LDA on r²SCAN+rVV10 geometries run on a free-standing (101) film of 6 cation layers cut from tetragonal (P42/nmc) Hf0.5Zr0.5O2, indexed on a 3.6 × 3.6 × 5.2 Å cell, Hf and Zr in alternate planes, with 2 H2O taken up on each face, doped with 1 Ti for Hf per 45 Å² cell, dopants in the outermost cation layer at the face with the higher vacuum level before doping (remark: not checked against measurements) finished: solution energy relative to rutile TiO2 and monoclinic HfO2 = -0.058 eV per Ti
PBEsol on r²SCAN+rVV10 geometries run on slab model of the antipolar orthorhombic Pbca ZrO2 (001) surface (free-standing, 6 cation layers), Miller indices on a 10.1 × 5.3 × 5.1 Å lattice, bare, 1 Ti dopant(s) on Zr sites per 53 Å², dopants in cation layer 2 (remark: not checked against measurements; includes a lasting rearrangement of the host) finished: solution energy relative to rutile TiO2 and monoclinic ZrO2 = 0.206 eV per Ti, dopant-induced shift in the vacuum-level step ΔE_vac (dopant side minus far side) = 0.66 eV